Calculated properties

At the r2SCAN level, K3PtF7 (P4/mbm) shows a hole effective mass in the ab plane of 12 m0 and a hole effective mass along c of 22 m0. At the r2SCAN+U level, CrO₆Sr₂Ta (I4/m) shows an average partial charge on strontium by Bader partitioning of 1.63 e, an average partial charge on chromium by Bader partitioning of 1.91 e, an average partial charge on tantalum by Bader partitioning of 2.96 e and an average partial charge on oxygen by Bader partitioning of -1.36 e. According to r2SCAN+rVV10, Ag₂CaGeSe₄ (I222) has an a-axis electron effective mass of 0.24 m0, an electron effective mass along c of 0.35 m0 and a m_e* along b of 0.41 m0. According to r2SCAN+rVV10, Br₉CdCs₃Pb₂ (P3̄m1) has an average QTAIM atomic volume of Cs of 43.3 Å3, an average QTAIM atomic volume of Pb of 23.6 Å3, an average QTAIM atomic volume of Cd of 16.5 Å3 and an average QTAIM atomic volume of Br of 41.4 Å3. At the r2SCAN+rVV10 level, SbScTeY (R3m) shows an Y-projected spin moment magnitude from a calculation with spin-orbit coupling of 0.17 μ_B and a total spin mag. moment incl. SO coupling of 0.57 μB per formula unit. At the r2SCAN+rVV10 level, Br₆NpTl₂ (P3̄1m) shows a Np–Br nearest-neighbor distance of 2.77 Å and a Tl–Br nearest-neighbor distance of 3.28 Å. According to r2SCAN, Co₃Fe₄ (R3̄m) has a compression modulus of 196 GPa. At the r2SCAN+rVV10 level, As₂O₈W (C2/m) shows a W 5d orbital occupancy per atom of 3.1, a centre of gravity of the occupied W 5d states with respect to the top of the valence band of -4.28 eV, an As 4s orbital occupancy per atom of 0.5, a centre of gravity of the occupied As 4s states with respect to the top of the valence band of -9.17 eV, an As 4p orbital occupancy per atom of 1.2 and a centre of gravity of the occupied As 4p states with respect to the top of the valence band of -5.11 eV. According to r2SCAN+U, NiO₁₂Sb₃Sr₄ (Im3̄m) has a Ni-projected spin moment magnitude from a calculation with spin-orbit coupling of 1.68 μ_B and a total spin mag. moment incl. SO coupling of 1.59 μB per formula unit. At the HSE06 level, Bi2MnSe4 (Fd-3m) shows a calculated VBM–CBM gap of 1.78 eV. According to r2SCAN, Ca₂F₇Sr (Cm) has an electric field gradient V_zz at Sr of 3.18 ×10²¹ V/m², an EFG asymmetry parameter η at the Sr site of 0.79, a magnitude of the Sr quadrupole coupling constant of 23.5 MHz and a highest Sr NQR frequency of 3.70 MHz. According to r2SCAN, B₆Nb₅ (Cmmm) has an absorption cross section per unit volume of a small sphere in water from 400 to 700 nm of 14 μm²/μm³ and an absorption cross section per unit volume of a small sphere in water from 700 to 1350 nm of 5.3 μm²/μm³. According to r2SCAN, Ag₂Mg₂Zn₁₅ (R3̄m) has a ρλ along the worst axis of 14.6 ×10⁻¹⁶ Ω m². At the r2SCAN+U level, orthorhombic LuFeO3 (Pnma) shows an electric field gradient V_zz at Lu of -19.9 ×10²¹ V/m², an EFG asymmetry parameter η at the Lu site of 0.70, a magnitude of the Lu quadrupole coupling constant of 1682 MHz, a highest Lu NQR frequency of 342 MHz, an electric field gradient V_zz at Fe of -1.63 ×10²¹ V/m² and an EFG asymmetry parameter η at the Fe site of 0.62. At the r2SCAN level, AlTiVW (F4̄3m) (remark: metallic, and in good metals electrons carry most of the heat) shows a Pugh ratio (K/G) of 2.05, a v_l of 5.72 km s⁻¹, a transverse speed of sound of 3.11 km s⁻¹, an average acoustic velocity of 3.47 km s⁻¹, a Debye temperature of 418 K and a minimum lattice thermal conductivity κ_min of 1.1 W m-1 K-1. At the HSE06 level, CaMn₆P₄ (P6̄m2) shows a calculated VBM–CBM gap of 0.00 eV.